Au1 Ga1 Se4 Sn1 in I-4, #82
functional: HSE03
theoretical bandgap energy: 1.18 eV